Calculated properties

Formula, Space group, System, Functional, Calculated smallest direct gap [eV]
tetragonal ordered Ga0.5Al0.5N, "P4/nmm, no. 129", "+1.6% (001) biaxial strain, out-of-plane dimension fixed", sX-LDA, 2.850
triclinic ZnInAlSeTe3, "P1, no. 1", -, DFT (r2SCAN), 1.733